Simulation summary

[PET-MAD-S 1.6 (machine-learned potential)] rhombohedral RaPdF6 [R-3m]: VRH shear modulus G = 20.12 GPa, Young's modulus E in the Hill approximation = 53.94 GPa, elastic stiffness c11 = 85.44 GPa, elastic stiffness c12 = 41.39 GPa, elastic stiffness c13 = 33.32 GPa, elastic stiffness c33 = 122.8 GPa
[MACE-MPA-0 (machine-learned potential)] Y2Ir3Cu [R-3m]: VRH shear modulus G = 53.91 GPa, Young's modulus E in the Hill approximation = 145.9 GPa, elastic stiffness c11 = 269.2 GPa, elastic stiffness c12 = 150.3 GPa, elastic stiffness c13 = 107.4 GPa, elastic stiffness c33 = 233.2 GPa
[DFT (PBEsol)] cubic BaSrMnTeO6 [F-43m] (remark: not the ground state): VRH shear modulus G = 46.39 GPa, Young's modulus E in the Hill approximation = 124.4 GPa, highest spin magnetic moment among all atomic sites = 4.049 Bohr magnetons, Poisson's ratio (Voigt–Reuss–Hill average) = 0.341, polycrystalline longitudinal elastic wave velocity vl = 5.513 km/s, polycrystalline shear wave velocity = 2.709 km/s
[SevenNet-0 (machine-learned potential)] monoclinic Rb3LaF6 [C2/m]: VRH shear modulus G = 10.29 GPa, Young's modulus E in the Hill approximation = 27.16 GPa, Poisson's ratio (Voigt–Reuss–Hill average) = 0.319, polycrystalline longitudinal elastic wave velocity vl = 3.303 km/s, polycrystalline shear wave velocity = 1.702 km/s, Debye temperature from elastic constants = 197.2 K